* oxygen vacancy point defect in non-crystalline InGaZnO4: DFT-HSE06 (remark: a learned potential made the glass; probably too shallow; leaves out levels buried in the valence band; some of its traps are shallow in r2SCAN, and may ionise in a larger cell) σ of the occupied KS defect level over sites, charge 0 0.39 eV